Simulation summary

Q: What does r²SCAN+rVV10 give for Ti4VSn2Si (I4/mcm)?
A: The largest local moment is 1.39 μB, the saturation magnetic polarisation J_s is 0.00 T, the abs(P(E_F)) is 0.00 % and the FM stabilisation energy against the most favourable competing order is -95 meV per magnetic atom.

Q: What does RPA, on RPBE's structures give for the (001) surface of Pd5PbP (P4/mmm)?
A: The OH adsorption energy (RPA) is 0.33 eV.